DFT results

* LaNiRhSn<sub>2</sub> (P4/nmm), neutral Ni vacancy, 30-atom supercell, referenced to the pure elements: DFT (PBEsol) formation energy 0.84 eV
* Ta<sub>4</sub>TiRu<sub>7</sub> (P3m1): DFT (PBEsol) formation energy -0.14 eV per atom
* (001) TaNb<sub>2</sub>O<sub>6</sub> surface (P4<sub>2</sub>/mnm), 17.5 Å thick film: DFT (PBEsol) work function 3.32 eV
* RuRh<sub>5</sub>Ni<sub>2</sub> (I4/mmm), Os on the Ru site, 1 out of 4: PBEsol+DMFT largest lasting moment of a d shell in the paramagnet 0.433 μB, largest instantaneous moment of a d shell 1.660 μB